- HfTiSi₂ (space group Pmc2₁), Mn substituting for Ti, site fraction 1/8: r²SCAN+rVV10 DOS near E_F (about ±0.4 eV) 0.356 states/eV per atom, spin polarisation in the vicinity of the Fermi level 7.70 %, M_tot per cell 3.31 μ_B, highest spin magnetic moment among all atomic sites 3.500 μ_B
- CdAl₂HfO₆ (space group P3̄m1), (112̄0) surface plane, 5.1 Å thick layer: HSE06@PBE theoretical minimum direct band gap 4.024 eV
- WMo₃ (space group Cmmm): DFT (LDA) theoretical band gap 0.0 eV
- BaCd₂Sb₂ (space group P3̄m1), (101̄1) surface plane, 3.7 Å thick layer: PET-MAD-S 1.6 (machine-learned potential) surface formation energy 0.4 J/m^2
- AlIn₇Ga₄Te₂Se₁₀, two-dimensional (2D) nanosheet: PBE+D4 (remark: doubtful: it includes the strain energy of another functional's geometry) formation enthalpy -0.4 eV atom⁻¹
- NbVO₅ (space group Cm), (010) surface plane, 9.3 Å thick layer: DFT-HSE06 theoretical band gap 3.1 eV
- NbMoN2 (space group P-6m2), neutral Nb vacancy, 48-atom cell: DFT-r2SCAN average outward relaxation of the first-neighbor shell around the defect 0.082 Å, largest displacement of a host atom 0.086 Å
- MgAgSb (space group F-43m), Si substituting for Sb, 1 in 8: DFT-PBEsol (remark: doubtful) energy of substitution 0.7 eV